formula  system  functional  remark  result
gas-phase silylation Ru(acac)2(CO)2 + Si2H6 → Ru(SiH3)(acac)(CO)2 + SiH3OC(CH3)(CHC(CH3)(O))  acac: acetylacetonate  PW6B95-D3(BJ)//ωB97X-D3(BJ)  not checked against measurements; part of the path wasn't followed, so the barrier may be higher; a far lower saddle may exist  enthalpic barrier at 298 K from infinitely separated reactants along the singlet reaction path 122.7 kJ mol⁻¹
gas-phase oxidative addition Rh(C2H4)2(acac) + H2O → RhH(C2H4)2(acac)(OH)  acac: acetylacetonate  PBE0-D3(BJ)//ωB97X-D3(BJ)  the same calculation in ωB97M-V missed its lab check on activation energies  enthalpic barrier at 298 K from infinitely separated reactants along the singlet reaction path 155.3 kJ mol⁻¹
the gas-phase reaction SiHMe(OEt)2 + H2O → SiMe(OH)(OEt)2 + H2  -  ωB97M-V//PBE0-D3(BJ)  not checked against measurements; the barrier from the reactants' complex may be much higher  H<sub>TS</sub> − ΣH(separated reactants) at 298 K, one step 127.3 kJ mol⁻¹; single-step activation free energy from separated reactants at 298 K and 1 bar 176 kJ mol⁻¹; single-step activation free energy from separated reactants at 500 K and 1 bar 210 kJ mol⁻¹; single-step activation free energy from separated reactants at 700 K and 1 bar 244 kJ mol⁻¹
gas-phase reaction Zr(OiPr)4 → Zr(OH)(OiPr)3 + propene  -  ωB97M-V//PBE0-D3(BJ)  not checked against measurements  ΔH‡ (298 K), one step 268.8 kJ mol⁻¹; ΔG‡ (298 K, 1 bar), one step 268 kJ mol⁻¹; ΔG‡ (500 K, 1 bar), one step 267 kJ mol⁻¹; ΔG‡ (700 K, 1 bar), one step 266 kJ mol⁻¹